Al₄N₂PSb in Amm2 was studied in r2SCAN, where its theoretical Eg equals 0.00 eV.